Within DFT (PBEsol), M-niobium pentoxide (+2% uniaxial strain along [110], other dimensions held) is found to have a lowest optical phonon at the zone centre (negative if imaginary) of -42.48 cm⁻¹.
Within MS2, MgGa2SnO6 [P-3m1] is found to have a calculated smallest direct gap of 0.909 eV.
AlIn4Sb3As2 [R3m] was studied in WC, where its calculated band gap equals 0.00 eV.
InNbPt2 [P4/mmm] was studied in TPSS, where its density of states within about 0.2 eV of the Fermi level equals 0.695 states/eV per atom.
RaMgSbH [P3m1] was studied in SCAN+rVV10, where its volume equals 26.9 Å³/atom.
Pb5HgSe6 [C2/m] (-0.75% biaxial strain in the (001) plane) was studied in PET-OMAD-S (machine-learned potential), where its energy relative to the unstrained cell equals 0.472 meV/atom and its mean in-plane stress, positive in tension equals -0.371 GPa.
Within HSE06 hybrid DFT, LiFeSn2O6 [R3] (spins up-up-down) is found to have a largest spin moment on one atom of 4.193 μB and an energy relative to the parallel start of 0.514 meV per Fe atom.
InSbS2 [P2/m] was studied in PET-MAD-S 1.6 (machine-learned potential), where its bulk modulus equals 37 GPa.
YSc2Ge4 [Immm] was studied in DFT-LDA, where its density of states within about 0.2 eV of the Fermi level equals 0.375 states/eV per atom.
Within DFT (PBEsol), MgScIr4 [F-43m] is found to have a bulk modulus of 226 GPa.
Cu2HgSiSSe3 [Cm] was studied in r2SCAN meta-GGA, where its mean electron mass equals 0.09 m_e.
Within DFT (PBEsol), chromium gallium carbide MAX phase is found to have a volume of 10.7 Å³/atom.
Within DFT-LDA, ScPt2Ag [P4/mmm] is found to have a density of states within about 0.2 eV of the Fermi level of 0.175 states/eV per atom and a mean Fermi velocity of 4.977 10⁵ m/s.
Within r2SCAN meta-GGA, Sr2Ti2Sb2OF2 [I4/mmm] (+2.25% biaxial strain in the (001) plane, other dimensions held) is found to have a lowest optical phonon at the zone centre (negative if imaginary) of 68.04 cm⁻¹.
Within PBEsol+DMFT, TiFeRhGe [F-43m] (on the lattice of MnFeRhGe) is found to have a largest lasting moment of a d shell in the paramagnet of 0.906 μB, a largest instantaneous moment of a d shell of 1.820 μB and a mass enhancement of the quasiparticles of 2.146.
Ti4WCu3 [P4/mmm] was studied in MACE-MPA-0 (machine-learned potential), where its lowest optical phonon at the zone centre (negative if imaginary) equals 72.98 cm⁻¹.